Computed values

Formula & Symmetry & System & Functional & Remark & Result & expt. \\
\hline
CsH2I & Pmmn & Cl substituting for I, 1 in 8 & DFT (PBEsol) & - & computed largest energy gap near the Fermi level 4.336 eV; computed occupied-unoccupied gap 4.336 eV & - \\
Sc2Te3 & C2/m & (010) surface, 18.2 Å film & DFT (PBEsol) & - & EA 4.6 eV & - \\
MgSc4Ir2Cu & R-3m & neutral Cu vacancy, 32-atom cell & DFT (PBEsol) & - & electronic density of states near the Fermi level (within about 0.4 eV) 0.694 states/eV per atom & - \\
NbNi8 & I4/mmm, tetragonal & - & HSE06 hybrid DFT & doubtful: it includes the strain energy of another functional's geometry & E_form -0.1 eV per atom & - \\
V6WSi & Pm-3, cubic & neutral vacant Si site (Va_Si), 32-atom cell, from the pure elements & r2SCAN meta-GGA & - & formation energy 5.3 eV & - \\
CaMgCu2P2 & P-3m1, trigonal & (11-20) surface plane, 7.9 Å film & r2SCAN meta-GGA & - & valence band maximum below the vacuum level 3.5 eV & - \\
In3PAs2 & P21, monoclinic & Ge-for-In substitution (GeIn) (site 2 of 3), 1 in 12 & PBEsol+D3 & doubtful: it includes the strain energy of another functional's geometry & substitutional energy 0.9 eV & - \\
MgSc2Sn2 & P4/mbm & (100) surface, 3.7 Å film & DFT (PBEsol) & - & electron work function 3.8 eV & - \\
LaRhNP & P4/nmm, tetragonal & - & DFT (PBEsol) & - & electronic density of states near the Fermi level (within about 0.2 eV) 0.411 states/eV per atom & - \\
hexagonal YSi2 & - & Bi-for-Si substitution (BiSi), 1 in 16 & SCAN & doubtful: it includes the strain energy of another functional's geometry & substitutional energy 1.8 eV & - \\
ZrSnS3Se & Pmn21 & - & r2SCAN+D3(BJ)-ATM & - & cell volume per atom 24 Å^3/atom & - \\
Sc4HfN5 & Immm, orthorhombic & - & r2SCAN meta-GGA & - & computed energy band gap 0.0 eV & - \\
Ti6Bi2P & P-62m, hexagonal & (10-10) surface plane, 12.5 Å film & DFT (PBEsol) & - & electronic density of states near the Fermi level (within about 0.2 eV) 0.879 states/eV per atom & - \\
Tl2CdGeSe4 & I-42m, tetragonal & - & sX-LDA & - & computed minimum direct energy gap 1.003 eV & band gap = 1.71 eV (tetragonal) \\
Ca2Ga3Al & Cm & (010) surface, 9.0 Å film & r2SCAN meta-GGA & - & electron work function 3.8 eV & - \\
Ba2AuSb & - & (110) film, about 12 Å thick (on the ordered crystal's own axes) & r2SCAN meta-GGA & - & valence band maximum below the vacuum level 3.1 eV & - \\
Cs3Au2Br & P4/mmm, tetragonal & (101) surface plane, 8.0 Å film & HSE06 hybrid DFT & - & EA 1.6 eV & - \\
CuAl2O4 & Fd-3m & neutral Cu vacancy, 28-atom cell & HSE06 hybrid DFT & - & total spin magnetic moment of the cell 5 Bohr magnetons; largest single-site spin moment (m_max) 0.851 Bohr magnetons & - \\
C54 TiSi2 & Fddd & Ag substituting for Si, 1 in 24 & r2SCAN meta-GGA & - & cell parameter a 4.808 Å; unit cell dimension b 8.260 Å; c-axis lattice parameter 8.578 Å; average bond length at the dopant site (10 nearest neighbors) 2.715 Å; relative change in volume per atom 1.714 % & - \\
Pt8Ag & P-31m, trigonal & (0001) surface plane, 6.8 Å film & DFT-LDA & - & electron work function 6.1 eV & - \\
LiAgGa2S4 & I-4, tetragonal & - & PET-OMAD-S+D3(BJ) (machine-learned potential) & - & E_form -0.9 eV per atom & - \\
TiFe2In & P4/mmm, tetragonal & (110) surface plane, 4.2 Å film & PBEsol+DMFT & - & largest screened d-shell local moment in the paramagnetic phase 1.156 Bohr magnetons; highest instantaneous on-site magnetic moment of the d electrons 2.071 Bohr magnetons; mass enhancement m*/m 2.399 & - \\
LiBaP & P63/mmc, hexagonal & - & DFT (PBEsol) & - & cell volume per atom 25 Å^3/atom & - \\
Ta3Si5C8 & Pm, monoclinic & Ga-for-Si substitution (GaSi) (site 4 of 5), 1 in 10 & r2SCAN-L & doubtful: it includes the strain energy of another functional's geometry & substitutional energy 0.1 eV & - \\